DFT results

Calculations on YRhIrSi2 (I-4m2, #119) with DFT (r2SCAN) yield a Si 3p orbital occupancy per atom of 2.8 and a centroid of the occupied Si 3p PDOS (EF = 0) of -4.37 eV.
With DFT (r2SCAN), we obtain for CaLaPtAu (F-43m) a La 5d orbital occupancy per atom of 2.5, a centroid of the occupied La 5d PDOS (EF = 0) of -2.64 eV, a La 4f orbital occupancy per atom of 0.2, a centroid of the occupied La 4f PDOS (EF = 0) of -2.63 eV, a Pt 5d orbital occupancy per atom of 9.2 and a centroid of the occupied Pt 5d PDOS (EF = 0) of -2.95 eV.
Calculations on Ni3Pb2S2 (R-3m, #166) with DFT (r2SCAN) yield a S 3p orbital occupancy per atom of 4.6 and a centroid of the occupied S 3p PDOS (EF = 0) of -4.40 eV.
With r2SCAN+rVV10, we obtain for C12H14Br2I4N2Pb (P21/c) a N 2p orbital occupancy per atom of 3.8, a nitrogen 2p band centre (filled states only, valence band top at zero) of -9.04 eV, a H 1s orbital occupancy per atom of 0.6, a hydrogen 1s band centre (filled states only, valence band top at zero) of -7.18 eV, a Pb 6s orbital occupancy per atom of 2.0 and a lead 6s band centre (filled states only, valence band top at zero) of -6.88 eV.
With r2SCAN+U, we obtain for ZnAlMoO4 (Cmcm, #63) an O 2p orbital occupancy per atom of 5.2 and an oxygen 2p band centre (filled states only, valence band top at zero) of -4.15 eV.
With r2SCAN+U, we obtain for Sr2Co(CO3)F5 (P2_1/c, #14) a Co 3d orbital occupancy per atom of 7.0, a cobalt 3d band centre (filled states only, valence band top at zero) of -2.27 eV, a C 2p orbital occupancy per atom of 1.4, a carbon 2p band centre (filled states only, valence band top at zero) of -5.62 eV, an O 2p orbital occupancy per atom of 4.8 and an oxygen 2p band centre (filled states only, valence band top at zero) of -2.80 eV.
Calculations on Y3AgAu2Zn2In (Amm2, #38) with DFT (r2SCAN) yield an Y 4d orbital occupancy per atom of 2.3, a centroid of the occupied Y 4d PDOS (EF = 0) of -2.31 eV, an Ag 4d orbital occupancy per atom of 9.8, a centroid of the occupied Ag 4d PDOS (EF = 0) of -5.31 eV, an Au 5d orbital occupancy per atom of 9.5 and a centroid of the occupied Au 5d PDOS (EF = 0) of -5.22 eV.
With DFT (r2SCAN), we obtain for MgPdPtAl (F-43m, #216) a Pd 4d orbital occupancy per atom of 9.5, a centroid of the occupied Pd 4d PDOS (EF = 0) of -3.65 eV, a Pt 5d orbital occupancy per atom of 9.2, a centroid of the occupied Pt 5d PDOS (EF = 0) of -3.88 eV, an Al 3p orbital occupancy per atom of 2.5 and a centroid of the occupied Al 3p PDOS (EF = 0) of -4.01 eV.
Calculations on V3Co3Pt2 (Pmmm) with DFT (r2SCAN) yield a V 3d orbital occupancy per atom of 3.9, a centroid of the occupied V 3d PDOS (EF = 0) of -2.14 eV, a Co 3d orbital occupancy per atom of 7.8, a centroid of the occupied Co 3d PDOS (EF = 0) of -2.43 eV, a Pt 5d orbital occupancy per atom of 8.9 and a centroid of the occupied Pt 5d PDOS (EF = 0) of -4.52 eV.
Calculations on CeFe4Sb12 (Im-3) with DFT (r2SCAN) yield a Ce 5d orbital occupancy per atom of 2.2, a centroid of the occupied Ce 5d PDOS (EF = 0) of -3.35 eV, a Ce 4f orbital occupancy per atom of 1.3, a centroid of the occupied Ce 4f PDOS (EF = 0) of -0.51 eV, a Fe 3d orbital occupancy per atom of 7.1 and a centroid of the occupied Fe 3d PDOS (EF = 0) of -1.42 eV.
Calculations on La3Rh3Bi4 (I-43d, #220) with r2SCAN+rVV10 yield a La 5d orbital occupancy per atom of 2.1, a centroid of the occupied La 5d PDOS (EF = 0) of -2.23 eV, a La 4f orbital occupancy per atom of 0.2, a centroid of the occupied La 4f PDOS (EF = 0) of -1.66 eV, a Rh 4d orbital occupancy per atom of 8.4 and a centroid of the occupied Rh 4d PDOS (EF = 0) of -2.17 eV.
With r2SCAN+U, we obtain for K2Fe(TeO4)2·2H2O (P-1, #2) a Te 5s orbital occupancy per atom of 0.7, a tellurium 5s band centre (filled states only, valence band top at zero) of -10.19 eV, a Te 5p orbital occupancy per atom of 1.4, a tellurium 5p band centre (filled states only, valence band top at zero) of -5.98 eV, an O 2p orbital occupancy per atom of 5.0 and an oxygen 2p band centre (filled states only, valence band top at zero) of -4.00 eV.